Calculated properties

With EAM (force field), we obtain for CoNiCuAl$_3$ [#47] (1/1 superlattice) a volume of 13.4 Å³/atom. With rev-vdW-DF2, we obtain for Sn2Bi2Te3Se3 [P-1] (2 + 2 superlattice) a density of states within about 0.4 eV of the Fermi level of 0.406 states/eV per atom. Calculations on Cu3Au-type TiZn$_3$ with r2SCAN yield a density of states within about 0.4 eV of the Fermi level of 0.693 states/eV per atom. With optB88-vdW, we obtain for Mo3Ir [Pm-3n] (remark: doubtful: it includes the strain energy of another functional's geometry) a formation energy of -0.07 eV/atom. Calculations on 3C-SiC [F-43m] with GLLB-SC yield an electron effective mass of 0.30 m_e. In the lab, it shows an electron mass of 0.31 m_e (zincblende). Calculations on BaC$_2$ [#12] with RPA@r2SCAN yield a formation energy of -0.18 eV/atom. As measured, BaC2 (I4/mmm) has a formation enthalpy of -74.9 kJ/mol (298.15 K). With PBEsol, we obtain for Hf$_2$Fe$_7$ [#12] a density of 10.63 g/cm³, a mean distance to the nearest neighbour of 2.488 Å, a lattice constant a of 4.747 Å, a lattice constant b of 8.228 Å, a lattice constant c of 6.190 Å and a β of the conventional cell of 104.9 °. Calculations on a 2D slab of Sb$_2$SSe$_2$ (two monolayers in the same orientation, selenium above selenium) with r2SCAN+D4 yield an electron affinity of 4.80 eV. Calculations on LaCuHg$_2$ [#63] with HISS yield a volume of 23.9 Å³/atom. With r2SCAN+SOC, we obtain for MgHf$_2$In [#123] a density of states within about 0.4 eV of the Fermi level of 0.769 states/eV per atom. With r2SCAN, we obtain for CdGeN2 [I-42d] an electron effective mass of 0.14 m_e. With DD-PBE0, we obtain for B$_2$AsP [#115] (4/4 superlattice) a calculated band gap of 1.32 eV. Calculations on HfNb$_2$N [#129] with HSE06 yield a volume of 15.0 Å³/atom. Calculations on tetragonal B1 Mo1 O4 [No. 82] with r2SCAN yield a calculated band gap of 0.72 eV. With r2SCAN+rVV10, we obtain for MnS$_2$ [#164] a magnetic moment of 1.00 μB/atom. With r2SCAN, we obtain for ZrTaC$_2$ [#166] (1/1 superlattice) a density of 10.26 g/cm³, a mean distance to the nearest neighbour of 2.267 Å, a lattice constant a of 3.231 Å, a lattice constant c of 15.91 Å, a mean distance from Ta to its 6 nearest neighbours of 2.245 Å and a mean distance from Zr to its 6 nearest neighbours of 2.334 Å. With PET-OMat-S (machine-learned potential), we obtain for TiCo$_2$CuGa$_2$ [#38] a volume of 12.9 Å³/atom. With HSE06+BSE, we obtain for a 2D slab of CaTlSCl a binding energy of the lowest direct exciton of 1.282 eV and an energy of the lowest bright exciton of 2.738 eV. With OFR2, we obtain for Ag$_3$Al [#59] a density of states within about 0.4 eV of the Fermi level of 0.307 states/eV per atom. With r2SCAN, we obtain for Li2TaNbFe2Sn2 [Pmn21] (2 + 2 superlattice) (remark: doubtful) an electron effective mass of 0.46 m_e. Calculations on Y$_2$SnGe [#38] (3/3 superlattice) with r2SCAN+D3(BJ) yield a density of states within about 0.4 eV of the Fermi level of 0.493 states/eV per atom. With HSE06, we obtain for 2H-Ag a density of states within about 0.4 eV of the Fermi level of 0.241 states/eV per atom, a shear modulus (Hill average) of 27.44 GPa, a Young's modulus (Hill average) of 74.59 GPa, an elastic constant C11 of 133.0 GPa, an elastic constant C12 of 79.60 GPa and an elastic constant C13 of 56.32 GPa. Experimentally, Ag (Fm-3m) has a shear modulus of 30.3 GPa (293 K, isotropic aggregate) and a Young's modulus of 78 GPa (approximate). With HSE06, we obtain for Sr$_2$Ag$_2$AsBi [#156] a calculated band gap of 0.00 eV. With PET-MAD-S 1.6 (machine-learned potential), we obtain for Ba$_2$AgIrS$_4$ [#38] (2/2 superlattice) a shear modulus (Hill average) of 17.35 GPa, a Young's modulus (Hill average) of 45.88 GPa, a Poisson's ratio (Hill average) of 0.322, a longitudinal speed of sound in a polycrystal of 3.418 km/s, a transverse speed of sound in a polycrystal of 1.751 km/s and an elastic Debye temperature of 197.7 K.